Computed values

An In atom (bonded to 6 O at 2.13 to 2.37 Å) in underdense amorphous InGaZnO4 of density 5.24 g/cm³ (no defects, quench #8) was studied in LAK on r²SCAN geometries (remark: such values missed their lab check, which had only other elements; a learned potential made the glass), where its ¹¹⁵In quadrupolar coupling constant C_Q equals 137 MHz.